First-principles data

Within scalar-relativistic LDA, an isolated pair of neutral Ca and Ta atoms (lowest electronic state found, relative to the separate atoms) (remark: not checked against measurements; lacks spin-orbit coupling, which matters here) is found to have a potential energy of interaction with the atoms 1.6 Å apart of 8.450 eV, a potential energy of interaction with the atoms 1.8 Å apart of 2.391 eV, a potential energy of interaction with the atoms 2 Å apart of 0.218 eV, a potential energy of interaction with the atoms 2.2 Å apart of -0.876 eV and a potential energy of interaction with the atoms 2.4 Å apart of -1.361 eV.
Within scalar-relativistic ωB97M-V, an isolated pair of neutral Cl and Mn atoms (lowest electronic state found, relative to the separate atoms) (remark: not checked against measurements) is found to have a potential energy of interaction with the atoms 0.5 Å apart of 851.2 eV, a potential energy of interaction with the atoms 0.6 Å apart of 497.5 eV, a potential energy of interaction with the atoms 0.7 Å apart of 292.8 eV, a potential energy of interaction with the atoms 0.8 Å apart of 169.0 eV, a potential energy of interaction with the atoms 0.9 Å apart of 102.1 eV and a potential energy of interaction with the atoms 1 Å apart of 65.77 eV.
a free pair of neutral bromine and ruthenium atoms (lowest-energy electronic solution found, vs. two non-interacting atoms) was studied in scalar-relativistic PBE0 (remark: not checked against measurements), where its potential energy of interaction with the atoms 0.7 Å apart equals 731.2 eV, its potential energy of interaction with the atoms 0.8 Å apart equals 453.6 eV, its potential energy of interaction with the atoms 0.9 Å apart equals 286.0 eV, its potential energy of interaction with the atoms 1 Å apart equals 179.6 eV, its potential energy of interaction with the atoms 1.1 Å apart equals 111.9 eV and its potential energy of interaction with the atoms 1.2 Å apart equals 70.03 eV.
a free pair of neutral molybdenum and silver atoms (lowest-energy electronic solution found, vs. two non-interacting atoms) was studied in scalar-relativistic LDA (remark: not checked against measurements), where its potential energy of interaction with the atoms 0.7 Å apart equals 953.3 eV, its potential energy of interaction with the atoms 0.8 Å apart equals 555.3 eV, its potential energy of interaction with the atoms 0.9 Å apart equals 330.0 eV, its potential energy of interaction with the atoms 1 Å apart equals 202.2 eV, its potential energy of interaction with the atoms 1.1 Å apart equals 127.1 eV and its potential energy of interaction with the atoms 1.2 Å apart equals 80.89 eV.